{"compound": "bare θ-TaN(0001), ending in Ta", "system": "ordered monolayer of the amine C6H7N (R-NH2 → RNH2*, R = phenyl)", "method": "r2SCAN+rVV10 on rev-vdW-DF2 geometries", "remark": "not checked against measurements; the uncoated surface has a lower, rebuilt form; a small difference, which magnifies errors; at one density or more, a ring has leant over, and binds through its carbons", "reaction energy per added molecule (on going from 3.36 to 3.84 per nm², negative if favourable) [eV]": 2.4, "reaction energy per added molecule (on going from 3.84 to 4.48 per nm², negative if favourable) [eV]": -2.0}
{"compound": "amorphous In-Zn-O with In:Zn = 1:2", "system": "O atom (neighbours Zn at 1.94 Å (which has 4 O), Zn at 1.95 Å (4 O), Zn at 2.06 Å (4 O), In at 2.07 Å (5 O)), quenched structure 6, no defects", "method": "r2SCAN meta-GGA", "remark": "not checked against measurements; a learned potential made the glass", "initial-state O 1s binding-energy shift (relative to its element's mean in the defect-free film) [eV]": 0.01}